formula & case & method & Hirshfeld atomic charge of W [e] & minimum Hirshfeld fragment charge of one carbonyl ligand [e] & max. signed Hirshfeld charge on one CO ligand [e] & q$_{Hirshfeld}$(SMe₂) [e] \\
\hline
gaseous W(CO)5(SMe2) & name: pentacarbonyl(dimethyl sulfide)tungsten & ωB97X-D3(BJ) & -0.03 & -0.09 & -0.02 & 0.26 \\